Computed values

formula & space group & functional & atomic volume [Å³/atom] \\
\hline
silver antimonide (AgSb) & No. 194 & DFT (r2SCAN) & 24 \\